| formula | system | theory | remark | log10(A/s⁻¹) at 900 °C (ZPE term included in A) |
|---|---|---|---|---|
| hydrogenated amorphous silicon carbonitride (SiCN:H) with 39% H (modelled as Si36N22C28H54) | reaction Si-H + H2 → Si-H + H2 of one molecule with one Si-H bond, at one 1.49 Å bond picked as typical, with the attacked Si bonded to 1 H, 1 N and 2 C, and the leaving H to 1 Si | transition-state theory on r2SCAN+rVV10 | not checked against measurements; the glass is a bond-switching model; other bonds change too; no tunnelling or back reaction | 12.1 |